DFT results

zinc silicon nitride (space group R-3m), +0.8% uniaxial strain along [0001] by PBEsol => calculated smallest direct gap 2.781 eV
Cd₃ZnSSe₂Te (space group Cm) by HSE06 => calculated smallest direct gap 1.349 eV
TlHgFCl2 (space group P21/m) by HSE06 => calculated smallest direct gap 3.620 eV
TlLi₂P (space group Fm-3m) by mTASK => calculated smallest direct gap 0.743 eV
YbTl₂Cl₄ (space group I4/mmm) by HSE06 => calculated smallest direct gap 2.037 eV
NS₂O (space group P-1), at 6 GPa by DD-r2SCANH => calculated smallest direct gap 3.515 eV
In3Ga5P2As6 (space group R3m), +1.2% shear strain between [1-100] and [0001] by r2SCANh => calculated smallest direct gap 0.808 eV, energy relative to the unstrained cell 0.384 meV/atom, shear stress 0.426 GPa
Al₂In₃P₃As₂ (space group Imm2), +2% biaxial strain in the (001) plane, other dimensions held by HSE06 => calculated smallest direct gap 1.408 eV, energy relative to the unstrained cell 9.514 meV/atom, mean in-plane stress, positive in tension 2.985 GPa
TlCdCsF₄ (space group I4mm) by HSE06 => calculated smallest direct gap 5.761 eV, hole mass (harmonic mean over directions) 1.845 m_e
epsilon-bismuth sesquioxide by r2SCAN+D3(BJ) => calculated smallest direct gap 2.696 eV; vs experiment: Bi2O3 (β, tetragonal, P-421c): band gap = 2.58 eV
Li2LaBiTe4 (space group P2/m) by HSE06 => calculated smallest direct gap 1.985 eV, hole mass (harmonic mean over directions) 0.269 m_e
SrMgPCl (space group P3m1) by MS2 => calculated smallest direct gap 2.926 eV